Computed values

## unimolecular decomposition of SnH₂I(g) to SnHI(g) and H(g)
CCSD(T)//ωB97X-D3(BJ) results
remark: not checked against measurements
bond dissociation energy at 0 K: 1.59 eV

## Nb₇B₆C₃ (#65), relaxed using the r2SCAN functional, a the shortest axis and b the longest
r2SCAN + SOC + Boltzmann transport with a constant mean free path results
remark: the same calculation in r2SCAN missed its lab check; so anisotropic that a polycrystal's value can lie far from the mean
apparent carrier conc. n_Hall at 295 K (from magnitude of avg. RH): 1.17 ×10²² cm⁻³
Hall mobility per nm of mean free path at 295 K: 2.12 cm²/(V s)

## gas-phase dissociative electron attachment e⁻ + SnMeCl3 → SnCl3⁻ + CH3
PBE0-D3(BJ)//ωB97X-D3(BJ) results
remark: not checked against measurements
0 K thermochemical limit for the reaction: -1.19 eV

## FeAl (Pm-3m), cleavage on the (100) plane, cut between atomic planes 1.42 Å apart, with Fe outermost on one side and Al on the other
r²SCAN results
remark: a lower, probably false magnetic state was set aside
energy per unit area to pull the two half-crystals rigidly apart by 1.05 Å: 3.149 J/m2
energy per unit area to pull the two half-crystals rigidly apart by 1.4 Å: 4.136 J/m2
energy per unit area to pull the two half-crystals rigidly apart by 1.9 Å: 5.075 J/m2
energy per unit area to pull the two half-crystals rigidly apart by 2.6 Å: 5.765 J/m2
energy per unit area to pull the two half-crystals rigidly apart by 3.6 Å: 6.141 J/m2
ideal work of separation (rigid, fully separated): 6.311 J/m2

## β-Si₃N₄(0001) surface with 6.0 NH₂ and 6.0 NH groups per nm², surface N atom (bonded to 2 H and Si, and to Hf of the adsorbate; 0.2 Å above the adsorbate-free surface's top heavy atom) beside the adsorbed product of the step N-H* + Hf(NEtMe)4 → N-Hf(NEtMe)3* + HNEtMe, adsorbed at an areal density of 0.67/nm²
PBEsol ΔSCF on r2SCAN+rVV10 geometries results
remark: its lab check passed, but had no case like this; the product may have lower forms
N 1s binding energy (referenced to the vacuum level of the adsorbate-free surface, calibrated to one measured line): 402.54 eV
binding energy offset of the nitrogen 1s photoemission peak from the substrate's own peak: 1.99 eV

## 2H-AlN, B-O pair (B_Al–O_N), charge -1, atom: O with 3 Al at 1.81 to 1.83 Å, part of the defect
PBEsol ΔSCF on r2SCAN geometries results
remark: such values missed their lab check
O 1s core-level binding energy shift relative to substitutional O on the N site in charge state +1: -2.05 eV

## CCCHCCF2 adsorbed on Al-terminated θ-CuAl2(001)
optB88-vdW//rev-vdW-DF2 results
remark: the same calculation in rev-vdW-DF2 missed its lab check
ΔE_form with CH₄, HF and H₂ gases as the energy reference: 7.67 eV

## cubic diamond (C), Si–vacancy pair (Si_C–V_C), charge -2, atom: C with 3 C at 1.51 to 1.55 Å and 1 Si at 1.96 Å, 2.0 Å from the defect
HSE06 ΔSCF on r2SCAN geometries results
remark: such values missed their lab check
C 1s core-level shift relative to the perfect crystal: -3.51 eV

## TiN(100) (clean surface), C atom (bonded to H, C and N, and to Ti of the surface; one of 2 alike) of intact adsorbed pyridine, adsorbed at an areal density of 0.86/nm²
r2SCAN on r2SCAN+rVV10 geometries results
ground-state partial charge on C from Bader analysis: 0.32 e
QTAIM charge of C in the presence of the core hole, including the hole's charge: -0.89 e
adsorbate's uptake of Bader electrons in response to core ionisation (overstates the charge transfer): 0.71

## Ar–Ar pair (neutral atoms, isolated), zero of energy at infinitely separated atoms, lowest electronic state obtained
scalar-relativistic CCSD(T) results
remark: the same calculation in r2SCAN missed its lab check on noble gases' repulsion below 80 eV; less sure, as one determinant describes the pair poorly
interaction potential at an internuclear distance of 0.3 Å: 2863.8 eV
interaction potential at an internuclear distance of 1 Å: 95.32 eV

## a-In–Ga–Zn–O with cation ratio In:Ga:Zn = 3:1:1, O atom (bonded to 3 In; 3.91 Å from the defect) at interstitial H (charge -1; as a hydroxyl; nearest metals In at 2.4 Å, In at 2.5 Å, In at 2.9 Å, Ga at 2.9 Å and Ga at 3.3 Å)
r²SCAN results
remark: not checked against measurements; a learned potential made the glass; metals trap two of the electrons, and in HSE06 such forms are almost never as stable as charge +1; without the cell's charged background, about 0.2 eV higher per unit of positive charge; with the core hole its sign may differ
initial-state O 1s core-level shift (CLS) from the mean O binding energy in the defect-free film: -0.21 eV
change in the atom's initial-state O 1s binding energy on introducing the defect: 0.06 eV

## the gas-phase dissociative ionization e⁻ + YBr → Y + Br⁺ + 2 e⁻
r2SCAN-D4//ωB97X-D3(BJ) results
remark: not checked against measurements; includes a large, rough spin-orbit shift; an atom's spin-orbit lowering may be too small
0 K thermochemical limit for the reaction: 16.13 eV